Simulation summary

Cl-terminated m-HfO2(-111) (9.2 Cl nm⁻²), top Hf atom (originally bonded to 4 O and 3 Cl) carrying 4 Br (the surface has 4 Cl fewer), 1.31 nm² cell by r²SCAN+rVV10 (remark: includes the strain of a crowded layer) -> Bader atomic charge of Hf 2.37 e, total Bader charge on the ligands -2.33 e, outward displacement of the Hf atom 2.76 Å, bond length from the Hf atom to its nearest bonded surface atom 2.09 Å, number of surface bonds retained by the Hf atom 2
HfO2(-111) (monoclinic phase, bare surface), top Hf atom (originally bonded to 6 O) carrying 1 acnac (the surface has 1 H on its O atoms; acnac = 4-iminopent-2-en-2-olate), 1.31 nm² cell by r²SCAN+rVV10 -> Bader atomic charge of Hf 2.77 e, total Bader charge on the ligands -0.66 e, outward displacement of the Hf atom 0.10 Å, bond length from the Hf atom to its nearest bonded surface atom 2.10 Å, number of surface bonds retained by the Hf atom 6
HfF4(100), top Hf atom (originally bonded to 6 F) carrying 4 NMe2 (the surface has 4 F fewer), 1.52 nm² cell by r²SCAN+rVV10 -> Bader atomic charge of Hf 2.53 e, total Bader charge on the ligands -2.09 e, outward displacement of the Hf atom 1.77 Å, bond length from the Hf atom to its nearest bonded surface atom 2.22 Å, number of surface bonds retained by the Hf atom 2